Computed values

Q: What does r2SCAN+rVV10 on rescaled PBEsol geometries give for the [11̄2]-oriented step edge on the (110) face of Ir (iridium) (space group Fm3̄m) (no reconstruction, monolayer-high, from the (5 3 1̄) vicinal surface with 4.4 Å wide terraces) (remark: rough, as it depends on the slab's thickness; such dipoles came out smaller than the few measured ones)?
A: The electric dipole moment of one repeat length of step (positive for work function change ΔΦ < 0) is -0.064 D.

Task: estimate the DFT (PBEsol) result for the open step along [1-100] on the (0001) surface of Ti (space group P63/mmc) (unreconstructed, one layer high, from the vicinal (11-29) surface with terraces 6.5 Å wide, mean of two alternating steps) (remark: such dipoles came out smaller than the few measured ones).
Answer: electric dipole moment of one repeat length of step (positive for work function change ΔΦ < 0) 0.708 D

Task: estimate the RPBE on rescaled PBEsol geometries result for the step along [001] on the (110) surface of Rh (space group Fm-3m) (unreconstructed, one layer high, from the vicinal (210) surface with terraces 4.0 Å wide) (remark: rough, as it depends on the slab's thickness; such dipoles came out smaller than the few measured ones).
Answer: electric dipole moment of one repeat length of step (positive for work function change ΔΦ < 0) -0.008 D

Task: estimate the RPBE on rescaled PBEsol geometries result for the [010]-oriented step edge on the (100) face of Ni (nickel) (space group Fm3̄m) (no reconstruction, monolayer-high, from the (401) vicinal surface with 6.9 Å wide terraces) (remark: such dipoles came out smaller than the few measured ones).
Answer: electric dipole moment of one repeat length of step (positive for work function change ΔΦ < 0) 0.173 D

Q: What does r2SCAN+rVV10 on rescaled PBEsol geometries give for the open step along [11-2] on the (111) surface of Pt (space group Fm-3m) (unreconstructed, one layer high, from the vicinal (465) surface with terraces 13.8 Å wide) (remark: run without spin, though a magnetic state lies lower; such dipoles came out smaller than the few measured ones)?
A: The electric dipole moment of one repeat length of step (positive for work function change ΔΦ < 0) is 0.302 D.